Calculations on Sr2RuZnO6 (C2/m) with PBEsol yield an average DOS within approximately ±0.2 eV of the Fermi level of 0.434 states/eV per atom, a spin polarization around the Fermi energy of 93.03 % and a largest local spin magnetic moment μ_spin of 1.241 μ_B.
With HSE06, we obtain for Sc4SnSe3 (Cmmm) (-2.25% biaxial strain in the (010) plane, other dimensions held) a computed energy band gap of 0.0 eV.
Calculations on CaPdGa (P21/c) (+2% biaxial strain in the (100) plane) with r2SCAN yield a distance from Ga to its farthest first-shell neighbor of 2.809 Å and a (100) out-of-plane strain of -1.907 %.
Calculations on BaV5O8 (P4/m) with r2SCAN (remark: doubtful) yield a formation enthalpy of -2.6 eV/atom.
With LDA, we obtain for HgB2C8N8 (P-3m1) (remark: doubtful) a hole conductivity effective mass (directional harmonic mean) of 4.499 m_e.
Calculations on MgCdS2 (P-3m1) with r2SCAN yield an atomic volume of 19 Å3/atom.
With LDA (VWN), we obtain for Fe2TlS2 (I4/mmm) an average DOS within approximately ±0.2 eV of the Fermi level of 0.336 states/eV per atom.
Calculations on RuPt (P4/mmm) (+2.25% shear strain between [001] and [100]) with PET-OMAD-S (machine-learned potential) (remark: without LO-TO splitting) yield a highest Γ-point phonon frequency of 210 cm^-1.
With HSE06, we obtain for In4Pd2GaAl (P-6m2) a computed energy band gap of 0.0 eV.
Calculations on ScSiTe3 (P-31m) with SCAN+rVV10 yield a formation enthalpy of -0.7 eV/atom.
With PBEsol, we obtain for Ag2HgSiSe2Te2 (Pm) an atomic volume of 28 Å3/atom.
Calculations on Mn2Ag2AsS6 (C2/m) (C2/m order with 67% unlike pairs) with PBEsol (remark: not the ground state) yield an atomic volume of 19 Å3/atom.
Calculations on MgPbSSe (P-6m2) (+0.8% biaxial strain in the (0001) plane) with PBEsol (remark: without LO-TO splitting) yield a highest Γ-point phonon frequency of 344 cm^-1.
Calculations on Ti2Sn (P63/mmc) (+1.2% shear strain between [1-100] and [0001]) with v2-sregTM yield a computed energy band gap of 0.0 eV.
Calculations on Na2Fe2OSe2 (I4/mmm) (spins up-up-down-down) with BLYP yield a magnetic moment per atom of 0.0 μB/atom.
With PET-OMAD-S (machine-learned potential), we obtain for Ca2W2N5 (C2/m) an atomic volume of 14 Å3/atom.